Within DFT (r2SCAN), TaMoRuCo4Rh (Amm2) is found to have a mass per unit volume of 12.00 g/cm3, an average nearest-neighbor distance of 2.523 Å, a unit-cell parameter a of 4.178 Å, a lattice parameter b of 5.253 Å, a length of lattice vector c of 9.037 Å and an average distance between Co and its 12 nearest neighbours of 2.590 Å.

monoclinic ordered MoBr3.5Cl0.5 (No. 8) was studied in r2SCAN+rVV10, where its mass per unit volume equals 4.894 g/cm3, its average nearest-neighbor distance equals 2.474 Å, its unit-cell parameter a equals 12.11 Å, its lattice parameter b equals 6.876 Å, its length of lattice vector c equals 8.594 Å and its interaxial angle β in the conventional cell equals 131.7 degrees.

Within hybrid DFT (HSE06), HfZr3Ni4Ga2Sb2 (C2) is found to have a mass per unit volume of 8.340 g/cm3, an average nearest-neighbor distance of 2.553 Å, a unit-cell parameter a of 8.448 Å, a lattice parameter b of 11.94 Å, a length of lattice vector c of 5.974 Å and an interaxial angle β in the conventional cell of 135.0 degrees.

Within DFT (r2SCAN), cubic BiPdTe (No. 198) is found to have a mass per unit volume of 9.663 g/cm3, an average nearest-neighbor distance of 2.777 Å, a unit-cell parameter a of 6.728 Å and an average distance between Te and its 4 nearest neighbours of 2.819 Å. In experiments on it, the density is 10 g/cm³ (michenerite, X-ray density, approximate) and a = 6.646 Å (michenerite).

orthorhombic Ni2NbTi (No. 74) was studied in DFT (r2SCAN), where its mass per unit volume equals 7.746 g/cm3, its average nearest-neighbor distance equals 2.533 Å, its unit-cell parameter a equals 4.379 Å, its lattice parameter b equals 4.385 Å, its length of lattice vector c equals 11.53 Å and its average distance between Ti and its 14 nearest neighbours equals 2.839 Å.

Within hybrid DFT (HSE06), monoclinic Ba4SiGeO8 (No. 6) is found to have a mass per unit volume of 5.038 g/cm3, an average nearest-neighbor distance of 1.969 Å, a unit-cell parameter a of 5.878 Å, a lattice parameter b of 5.830 Å, a length of lattice vector c of 7.744 Å and an interaxial angle β in the conventional cell of 104.9 degrees.

monoclinic Ir2Ba2SO3 (No. 6) was studied in DFT (r2SCAN), where its mass per unit volume equals 7.987 g/cm3, its average nearest-neighbor distance equals 2.233 Å, its unit-cell parameter a equals 5.465 Å, its lattice parameter b equals 5.297 Å, its length of lattice vector c equals 5.955 Å and its interaxial angle β in the conventional cell equals 116.9 degrees.

Within DFT (r2SCAN), AlIn3P4 (Cmce) is found to have a mass per unit volume of 5.143 g/cm3, an average nearest-neighbor distance of 2.599 Å, a unit-cell parameter a of 7.575 Å, a lattice parameter b of 13.09 Å, a length of lattice vector c of 6.452 Å and an average distance between Al and its 6 nearest neighbours of 2.621 Å.